First-principles data

r2SCAN predicts that LaCuNiGe₂ (#119) has a phonon resistivity ρph perpendicular to c at T = 300 K of 20.87 uOhm cm, a phonon-limited resistivity along the c axis at 300 K of 11.83 uOhm cm, an electron-phonon coupling constant λ of 0.363 and an electronic mean free path at T = 300 K of 8.309 nm.
r2SCAN predicts that La₂OCl (#166) has a phonon resistivity ρph perpendicular to c at T = 300 K of 47.14 uOhm cm, a phonon-limited resistivity along the c axis at 300 K of 58.62 uOhm cm, an electron-phonon coupling constant λ of 0.826 and an electronic mean free path at T = 300 K of 2.795 nm.
r2SCAN predicts that Ta₂RhSi₂ (#127) has a phonon resistivity ρph perpendicular to c at T = 300 K of 93.77 uOhm cm, a phonon-limited resistivity along the c axis at 300 K of 83.78 uOhm cm, an electron-phonon coupling constant λ of 0.665 and an electronic mean free path at T = 300 K of 2.494 nm.
r2SCAN gives ZrTi2NbGe2 (P4mm) a phonon resistivity ρph perpendicular to c at T = 300 K of 28.14 uOhm cm, a phonon-limited resistivity along the c axis at 300 K of 76.61 uOhm cm, an electron-phonon coupling constant λ of 0.401 and an electronic mean free path at T = 300 K of 3.855 nm.
r2SCAN gives Hf₃RuIn₂ (#123) a phonon resistivity ρph perpendicular to c at T = 300 K of 80.39 uOhm cm, a phonon-limited resistivity along the c axis at 300 K of 143.3 uOhm cm, an electron-phonon coupling constant λ of 1.296 and an electronic mean free path at T = 300 K of 2.671 nm.
PBEsol predicts that Zr₂AlC (#166) (using the Zr₂GaC cell parameters) has a phonon resistivity ρph perpendicular to c at T = 300 K of 16.55 uOhm cm, a phonon-limited resistivity along the c axis at 300 K of 65.03 uOhm cm, an electron-phonon coupling constant λ of 0.338 and an electronic mean free path at T = 300 K of 8.544 nm.
r2SCAN predicts that HfTa₂Ti₃N₆ (#187) has a phonon resistivity ρph perpendicular to c at T = 300 K of 100.6 uOhm cm, an electron-phonon coupling constant λ of 0.644 and an electronic mean free path at T = 300 K of 3.211 nm.
r2SCAN gives BaSrCa₂Cu (#123) a phonon resistivity ρph perpendicular to c at T = 300 K of 42.68 uOhm cm, a phonon-limited resistivity along the c axis at 300 K of 48.36 uOhm cm, an electron-phonon coupling constant λ of 0.236 and an electronic mean free path at T = 300 K of 6.951 nm.
r2SCAN gives CaAgSi₃ (#107) a phonon resistivity ρph perpendicular to c at T = 300 K of 21.91 uOhm cm, a phonon-limited resistivity along the c axis at 300 K of 104.9 uOhm cm, an electron-phonon coupling constant λ of 0.784 and an electronic mean free path at T = 300 K of 6.434 nm.
r2SCAN predicts that YPtP₂ (#119) has a phonon resistivity ρph perpendicular to c at T = 300 K of 32.01 uOhm cm, a phonon-limited resistivity along the c axis at 300 K of 26.19 uOhm cm, an electron-phonon coupling constant λ of 0.624 and an electronic mean free path at T = 300 K of 6.138 nm.
r2SCAN gives Zr₂Hf₃Ir (#166) (using the Zr₂Ti₃Ir cell parameters) a phonon resistivity ρph perpendicular to c at T = 300 K of 42.53 uOhm cm, a phonon-limited resistivity along the c axis at 300 K of 27.91 uOhm cm, an electron-phonon coupling constant λ of 0.415 and an electronic mean free path at T = 300 K of 4.684 nm.
r2SCAN gives TaWN (#157) a phonon resistivity ρph perpendicular to c at T = 300 K of 74.63 uOhm cm, a phonon-limited resistivity along the c axis at 300 K of 42.95 uOhm cm, an electron-phonon coupling constant λ of 0.732 and an electronic mean free path at T = 300 K of 2.917 nm.
r2SCAN predicts that RhCu2Al4 (R-3m) has a phonon resistivity ρph perpendicular to c at T = 300 K of 13.43 uOhm cm, a phonon-limited resistivity along the c axis at 300 K of 18.19 uOhm cm, an electron-phonon coupling constant λ of 0.526 and an electronic mean free path at T = 300 K of 8.516 nm.
r2SCAN predicts that BaAgSi (#194) has a phonon resistivity ρph perpendicular to c at T = 300 K of 22.76 uOhm cm, a phonon-limited resistivity along the c axis at 300 K of 160.7 uOhm cm, an electron-phonon coupling constant λ of 0.430 and an electronic mean free path at T = 300 K of 5.078 nm.
r2SCAN gives BaRu2GeAs (I4mm) a phonon resistivity ρph perpendicular to c at T = 300 K of 32.13 uOhm cm, a phonon-limited resistivity along the c axis at 300 K of 19.13 uOhm cm, an electron-phonon coupling constant λ of 0.278 and an electronic mean free path at T = 300 K of 8.343 nm.
r2SCAN predicts that SrLaPt₂Ga₂ (#164) has a phonon resistivity ρph perpendicular to c at T = 300 K of 24.04 uOhm cm, a phonon-limited resistivity along the c axis at 300 K of 53.57 uOhm cm, an electron-phonon coupling constant λ of 0.526 and an electronic mean free path at T = 300 K of 5.243 nm.
r2SCAN gives LaZn3Si (P4mm) a phonon resistivity ρph perpendicular to c at T = 300 K of 33.26 uOhm cm, a phonon-limited resistivity along the c axis at 300 K of 28.45 uOhm cm, an electron-phonon coupling constant λ of 0.547 and an electronic mean free path at T = 300 K of 8.164 nm.
r2SCAN gives Nb₄InC₂Se (#187) a phonon resistivity ρph perpendicular to c at T = 300 K of 23.38 uOhm cm, a phonon-limited resistivity along the c axis at 300 K of 106.2 uOhm cm, an electron-phonon coupling constant λ of 0.569 and an electronic mean free path at T = 300 K of 4.723 nm.
r2SCAN gives Ca₂AgCd (#123) (using the Ca₂AgIn cell parameters) a phonon resistivity ρph perpendicular to c at T = 300 K of 12.04 uOhm cm, a phonon-limited resistivity along the c axis at 300 K of 13.29 uOhm cm, an electron-phonon coupling constant λ of 0.378 and an electronic mean free path at T = 300 K of 8.592 nm.
PBEsol gives Hf₂CCd (#160) (using the Hf₂CSn cell parameters) a phonon resistivity ρph perpendicular to c at T = 300 K of 29.29 uOhm cm, a phonon-limited resistivity along the c axis at 300 K of 103.9 uOhm cm, an electron-phonon coupling constant λ of 0.582 and an electronic mean free path at T = 300 K of 4.567 nm.
r2SCAN predicts that Ti₂VMoN₄ (#187) has a phonon resistivity ρph perpendicular to c at T = 300 K of 37.91 uOhm cm, a phonon-limited resistivity along the c axis at 300 K of 540.7 uOhm cm, an electron-phonon coupling constant λ of 0.544 and an electronic mean free path at T = 300 K of 2.499 nm.
r2SCAN predicts that Nb₃TiC₂Ge₂ (#156) has a phonon resistivity ρph perpendicular to c at T = 300 K of 31.79 uOhm cm, a phonon-limited resistivity along the c axis at 300 K of 55.24 uOhm cm, an electron-phonon coupling constant λ of 0.800 and an electronic mean free path at T = 300 K of 4.117 nm.
r2SCAN predicts that ZnLaSn (#129) has a phonon resistivity ρph perpendicular to c at T = 300 K of 42.35 uOhm cm, a phonon-limited resistivity along the c axis at 300 K of 70.54 uOhm cm, an electron-phonon coupling constant λ of 0.529 and an electronic mean free path at T = 300 K of 4.182 nm.
PBEsol predicts that RuPt (#141) has a phonon resistivity ρph perpendicular to c at T = 300 K of 8.275 uOhm cm, a phonon-limited resistivity along the c axis at 300 K of 16.35 uOhm cm, an electron-phonon coupling constant λ of 0.390 and an electronic mean free path at T = 300 K of 6.227 nm.